Computed values

GaLaRh (space group P-62m, no. 189), (10-10) slab, 12.3 Å slab / DFT (PBEsol) / surface energy 1.22 J/m²
Al4As3InP2 (space group Cm, no. 8), (010) slab, 4.0 Å slab / DFT (PBEsol) / surface energy 0.67 J/m²
CaSb (space group R3m), (11-20) surface, 4.8 Å film / r2SCAN+SOC (remark: doubtful: it includes the strain energy of another functional's geometry) / surface energy 0.67 J/m²
Zr3Pd2In (space group P4/mmm), (110) surface, 8.9 Å film / DFT (PBEsol) / surface energy 1.55 J/m²